Simulation summary

vdW-DF3-opt2 gives a sulfur-on-selenium substitution (S_Se) (site 2 of 3) in monoclinic Na2GeSe3 in P21/c (1 in 12) (remark: doubtful: it includes the strain energy of another functional's geometry) a substitution energy of -0.28 eV.
PBEsol gives a manganese-on-tin substitution (Mn_Sn) in monoclinic Sc3SnO in C2/m (1 in 6) a substitution energy of 1.31 eV.